Calculated properties

| Compound | Symmetry | Case | Functional | Result |
|---|---|---|---|---|
| Sm2O2Se | P-3m1 | - | DFT-HSE06 | largest spin moment on one atom 4.893 μB |
| CsRb2MnO4 | I-42m, #121 | at 1 GPa | LAK | largest spin moment on one atom 1.752 μB |
| CoSnBr6 | R-3, #148 | - | N12 | largest spin moment on one atom 2.229 μB |
| Li2MnSiSe4 | I-42m, #121 | +2.25% biaxial strain in the (001) plane, other dimensions held | DFT-HSE06 | largest spin moment on one atom 4.534 μB; energy relative to the unstrained cell 6.806 meV/atom; mean in-plane stress, positive in tension 1.994 GPa |